RuIr4 (space group I4/m), (100) surface, 6.0 Å film / r2SCAN meta-GGA / calculated E_gap 0.00 eV
quicklime (space group P6₃/mmc) / HSE06 hybrid DFT / a 3.984 Å / c 4.771 Å / ρ 2.840 g/cm^3 / average nearest-neighbour interatomic distance 2.300 Å / separation of the closest pair of atoms 2.300 Å [experimental value: CaO (Fm-3m): density 3.4 g/cm³ (298 K)]
N5 Sc4 Y1 (space group R3̄m), substitutional C impurity at the N site (site 1 of 3), 1-in-15 replacement / DFT (PBEsol) (remark: doubtful: the moment doesn't fit the electron count, so bands are partly filled on this k-mesh) / total spin moment ms of the cell 0.684 Bohr magnetons / largest local spin magnetic moment μ_spin 0.259 Bohr magnetons
TaNi4Ga (space group C2/m), (100) surface, 8.5 Å film / DFT (PBEsol) / surface energy γ 2.05 J m-2
SnCoGe (space group F-43m) / MACE-MPA-0 (machine-learned potential) / cell volume per atom 17.5 Å3/atom
Mg2 O8 V3 (space group C2/m), (100)-oriented surface, 4.9 Å slab / r2SCAN meta-GGA / average nearest-neighbour interatomic distance 1.875 Å / distance between the top and bottom atomic planes of the slab 3.400 Å / separation of the closest pair of atoms 1.866 Å
tantalum tetratelluride (space group C2/c), substitutional Lu impurity at the Ta site, 1-in-6 replacement / r2SCAN meta-GGA (remark: doubtful) / ΔE_sub -2.28 eV
Cd2 Hg2 S1 Te3 (space group R3m), (112̄0)-oriented surface, 11.2 Å slab / PBEsol+D3(BJ) / ionisation energy 5.15 eV